Simulation summary

formula, symmetry, theory, result
AlZn5Pt6, Immm, r2SCAN, Pt 5d contribution to N(EF) in states per eV per Pt atom 0.12; Zn 3d contribution to N(EF) in states per eV per Zn atom 0.007; Al 3p contribution to N(EF) in states per eV per Al atom 0.23
Pd14NbZr, P4/mmm, r2SCAN, Zr 4d contribution to N(EF) in states per eV per Zr atom 0.42; Nb 4d contribution to N(EF) in states per eV per Nb atom 1.02; Pd 4d contribution to N(EF) in states per eV per Pd atom 0.72
Zn16Cu7Hf6, Fm-3m, r2SCAN, Hf 5d contribution to N(EF) in states per eV per Hf atom 1.32; Cu 3d contribution to N(EF) in states per eV per Cu atom 0.078; Zn 3d contribution to N(EF) in states per eV per Zn atom 0.017
Cu6Ca3As5, Pmmn, r2SCAN, Ca 3d contribution to N(EF) in states per eV per Ca atom 0.14; Cu 3d contribution to N(EF) in states per eV per Cu atom 0.15; As 4s contribution to N(EF) in states per eV per As atom 0.020; As 4p contribution to N(EF) in states per eV per As atom 0.44
Sn4AuPt3La2, P-4m2, r2SCAN, La 5d contribution to N(EF) in states per eV per La atom 0.65; La 4f contribution to N(EF) in states per eV per La atom 0.11; Pt 5d contribution to N(EF) in states per eV per Pt atom 0.21; Au 5d contribution to N(EF) in states per eV per Au atom 0.092; Sn 5s contribution to N(EF) in states per eV per Sn atom 0.043; Sn 5p contribution to N(EF) in states per eV per Sn atom 0.32
PtCo2Ti, P4/mmm, r2SCAN, Ti 3d contribution to N(EF) in states per eV per Ti atom 0.30; Co 3d contribution to N(EF) in states per eV per Co atom 0.80; Pt 5d contribution to N(EF) in states per eV per Pt atom 0.11
ZnRhCoTi, F-43m, r2SCAN, Ti 3d contribution to N(EF) in states per eV per Ti atom 0.31; Co 3d contribution to N(EF) in states per eV per Co atom 0.21; Rh 4d contribution to N(EF) in states per eV per Rh atom 0.14; Zn 3d contribution to N(EF) in states per eV per Zn atom 0.006
Al17La2, R-3m, r2SCAN, La 5d contribution to N(EF) in states per eV per La atom 0.83; La 4f contribution to N(EF) in states per eV per La atom 0.15; Al 3p contribution to N(EF) in states per eV per Al atom 0.29